* [Ce(SO4)(H2O)7]²⁺ in aqueous solution, tricapped trigonal prismatic, singlet, ligand bound by 2 sulfuryl O; ligand, in any protonation state: sulfate: B3LYP-D4/C-PCM with no outer waters O–H distance for the bond involving the most positive hydrogen atom 0.972 Å, zero-point energy (ZPE) 494.8 kJ mol⁻¹, CN(Ce) 9
* the reactant complex of the gas-phase protolysis Sc(MeCp)3 + HCOOH → Sc(HCOO)(MeCp)2 + MeCpH, singlet; MeCpH: 1-methylcyclopentadiene: PW6B95-D3(BJ)//ωB97X-D3(BJ) (remark: not checked against measurements) relative enthalpy at 298 K (vs. separated reactants) -46.8 kJ mol⁻¹
* thermal ALD of MoSi2 on Si-terminated hexagonal MoSi2(10-11) from Mo(CO)6, then SiH3Cl, doses: 10 Pa for 2 s then 100 Pa for 10 s, with 5 s purges: a mean-field microkinetic model on optB88-vdW//rev-vdW-DF2 (worse than guessing on published processes) (remark: this model missed its lab check; the model has no sink for the precursor's carbon, so any that stays limits growth; no growth of MoSi2; that may be false, as this functional puts deposition too far uphill) net Mo GPC at 400 °C 0.00 atoms/nm², net Si GPC at 400 °C 0.00 atoms/nm²
* Ta (Im-3m), random distribution of Hf on the Ta sublattice, concentration of 12.0 per 100 host sites: r2SCAN on PBEsol geometries electronic density of states at the Fermi energy, N(EF) 1.3 states/(eV atom)
* unmodified niobium (110), ordered monolayer of the amine C4H11N (R-NH2 → RNH2*, R = butyl), molecular coverage 3.72 nm⁻², 2 per periodic cell: r2SCAN+rVV10 on rev-vdW-DF2 geometries (remark: not checked against measurements) monolayer formation energy per molecule from the uncoated substrate and the vapor (negative values favorable) -1.31 eV, work function of the unfunctionalized surface 4.67 eV
* amorphous InGaZnO4 with 6.9 OH groups/nm², surface Zn atom (bonded to 4 O; 2.6 Å below the adsorbate-free surface's top heavy atom) beside the adsorbed product of the step O-GaEt2* + H2O → O-GaEt(OH)* + C2H6 (earlier: GaEt3 binds at O-H and loses Et as C2H6), coverage 0.86 × 10¹⁴ cm⁻²: r2SCAN ΔSCF on r2SCAN+rVV10 geometries (remark: its lab check passed, but had no case like this; one small patch, and a learned potential made the glass; the surface is metastable, as it has a lower form; the product may have lower forms) EB(Zn 2p3/2) − EB(substrate Zn 2p3/2) 0.34 eV, Zn 2p3/2 XPS shift due to initial-state effects, measured from the substrate's own peak 0.15 eV, final-state contribution to the Zn 2p3/2 core-level shift relative to the substrate peak 0.19 eV
* single indium adatom at an A-type step, with its square microfacet, on Os(0001): transition-state theory on r2SCAN+rVV10 (remark: this method missed its lab check on barriers) k_edge per path for hopping along the step foot (T = 25 °C) 12000 s⁻¹, k_edge per path for hopping along the step foot (T = 100 °C) 550000 s⁻¹, k_edge per path for hopping along the step foot (T = 250 °C) 4.6e+07 s⁻¹, k_edge per path for hopping along the step foot (T = 400 °C) 5.3e+08 s⁻¹
* SH,H-co-terminated Ge(100)-(2×1), one SH and one H per dimer, with same-side placement of every SH in the row, etch step (*Ge)2(*GeH)Ge(SH) + HF(g) + HF(g) → (*Ge)(*GeH)GeF(SH) + *GeH + HF(g) (HF breaking the Ge-Ge back bond, with a second HF as the proton's relay), site Ge starting with bonds to S at 2.26 Å and to Ge at 2.45, 2.46, 2.50 Å, 1.28 nm² cell: ωB97M-V//r2SCAN+rVV10 (remark: not checked against measurements; a better way to the gas may need less) E_des of the gaseous product 0.48 eV